Calculated properties

| Formula | Symmetry | System | Functional | Ionisation energy [eV] |
|---|---|---|---|---|
| MgCd4O5 | No. 82 | (210)-oriented surface | r²SCAN | 5.9 |
| Cu2ZnGeTe2S2 | No. 5 | (100)-oriented surface | r²SCAN | 4.8 |